First-principles data

1. (100)-oriented NiSi contact on (111)-oriented silicon, with carbon substituted for silicon at the interface, impurity sheet density 1.3×10¹⁴ cm⁻²: r²SCAN (remark: another sort of site lies lower; the contact is strongly strained; an idealized interface; this method failed its lab check) impurity energy at the interface relative to the Si interior -0.33 eV, energy of segregation to the interface from within NiSi -2.27 eV, partition energy in NiSi relative to Si 1.94 eV